Calculated properties

gaseous MnH(CO)2, name: dicarbonylhydridomanganese
functional: ωB97M-V//ωB97X-D3(BJ)
remark: a ground state's spin is unsure
energy change on structural relaxation of the cation after vertical ionization: -0.56 eV

gaseous Ni(CO)(PMe3), name: carbonyl(trimethylphosphine)nickel
functional: ωB97M-V//ωB97X-D3(BJ)
energy change on structural relaxation of the cation after vertical ionization: -0.32 eV

gaseous Si(CH2Ph)Cl3, name: (benzyl)trichlorosilane
functional: ωB97M-V//ωB97X-D3(BJ)
energy change on structural relaxation of the cation after vertical ionization: -0.26 eV

gaseous CrOF4, name: tetrafluorooxochromium
functional: ωB97M-V//ωB97X-D3(BJ)
remark: spin-contaminated
change in cation energy upon geometry optimization from the neutral structure (cation rearranges): -2.08 eV

gaseous Sn(vinyl)2, name: divinyltin
functional: ωB97M-V//ωB97X-D3(BJ)
energy change on structural relaxation of the cation after vertical ionization: -0.40 eV
ΔE for anion relaxation from the neutral equilibrium structure: -0.08 eV

gaseous GeCl3(OEt), name: trichloro(ethoxy)germane
functional: ωB97M-V//ωB97X-D3(BJ)
remark: the ion is at best metastable
energy change on structural relaxation of the cation after vertical ionization: -0.78 eV

gaseous Ga(OEt)3, name: triethoxogallium
functional: ωB97M-V//ωB97X-D3(BJ)
energy change on structural relaxation of the cation after vertical ionization: -0.76 eV

gaseous Nb(NH2)5, name: pentaamidoniobium
functional: ωB97M-V//ωB97X-D3(BJ)
energy change on structural relaxation of the cation after vertical ionization: -0.99 eV

gaseous OsF, name: osmium monofluoride
functional: ωB97M-V//ωB97X-D3(BJ)
energy change on structural relaxation of the cation after vertical ionization: -0.02 eV
ΔE for anion relaxation from the neutral equilibrium structure: -0.28 eV

gaseous ReCl, name: rhenium monochloride
functional: ωB97M-V//ωB97X-D3(BJ)
remark: a ground state's spin is unsure
energy change on structural relaxation of the cation after vertical ionization: -0.01 eV
ΔE for anion relaxation from the neutral equilibrium structure: -0.30 eV

gaseous Cu(OH)(Me-amd), name: (N,N'-dimethylacetamidinato)(hydroxo)copper
functional: ωB97M-V//ωB97X-D3(BJ)
remark: a ground state's spin is unsure
energy change on structural relaxation of the cation after vertical ionization: -0.19 eV

gaseous ZrF4(PH3), name: tetrafluoro(phosphine)zirconium
functional: ωB97M-V//ωB97X-D3(BJ)
cation relaxation energy, E(relaxed) − E(at neutral geometry), for a cation in loosely bound fragments: -1.91 eV

gaseous MoPhCl5, name: pentachloro(phenyl)molybdenum
functional: ωB97M-V//ωB97X-D3(BJ)
change in cation energy upon geometry optimization from the neutral structure (cation rearranges): -2.93 eV
ΔE for anion relaxation from the neutral equilibrium structure: -0.28 eV

gaseous SiMe2Ph, name: dimethyl(phenyl)silicon
functional: ωB97M-V//ωB97X-D3(BJ)
energy change on structural relaxation of the cation after vertical ionization: -0.96 eV
ΔE for anion relaxation from the neutral equilibrium structure: -0.50 eV

gaseous PbI4, name: lead tetraiodide
functional: ωB97M-V//ωB97X-D3(BJ)
energy change on structural relaxation of the cation after vertical ionization: -0.69 eV
ΔE for anion relaxation from the neutral equilibrium structure: -0.84 eV

gaseous SiMe2(OtBu), name: (tert-butoxo)dimethylsilicon
functional: ωB97M-V//ωB97X-D3(BJ)
energy change on structural relaxation of the cation after vertical ionization: -1.28 eV
ΔE for anion relaxation from the neutral equilibrium structure: -0.61 eV

gaseous IrCl2, name: iridium dichloride
functional: ωB97M-V//ωB97X-D3(BJ)
energy change on structural relaxation of the cation after vertical ionization: -0.02 eV
ΔE for anion relaxation from the neutral equilibrium structure: -0.07 eV

gaseous SnCl4(PMe3), name: tetrachloro(trimethylphosphine)tin
functional: ωB97M-V//ωB97X-D3(BJ)
cation relaxation energy, E(relaxed) − E(at neutral geometry), for a cation in loosely bound fragments: -1.35 eV
ΔE for anion relaxation from the neutral equilibrium structure: -1.22 eV

gaseous IrOBr2, name: dibromooxoiridium
functional: ωB97M-V//ωB97X-D3(BJ)
energy change on structural relaxation of the cation after vertical ionization: -0.21 eV
ΔE for anion relaxation from the neutral equilibrium structure: -0.57 eV

gaseous Al(NEtMe)2, name: bis(ethylmethylamido)aluminium
functional: ωB97M-V//ωB97X-D3(BJ)
energy change on structural relaxation of the cation after vertical ionization: -1.50 eV
ΔE for anion relaxation from the neutral equilibrium structure: -0.40 eV

gaseous InMe2Ph, name: dimethyl(phenyl)indium
functional: ωB97M-V//ωB97X-D3(BJ)
energy change on structural relaxation of the cation after vertical ionization: -0.83 eV

gaseous Ir(OH)3, name: trihydroxoiridium
functional: ωB97M-V//ωB97X-D3(BJ)
energy change on structural relaxation of the cation after vertical ionization: -0.31 eV
ΔE for anion relaxation from the neutral equilibrium structure: -1.04 eV

gaseous PI2, name: phosphorus diiodide
functional: ωB97M-V//ωB97X-D3(BJ)
energy change on structural relaxation of the cation after vertical ionization: -0.09 eV
ΔE for anion relaxation from the neutral equilibrium structure: -0.16 eV

gaseous InMe3(SMe2), name: (dimethyl sulfide)trimethylindium
functional: ωB97M-V//ωB97X-D3(BJ)
energy change on structural relaxation of the cation after vertical ionization: -1.07 eV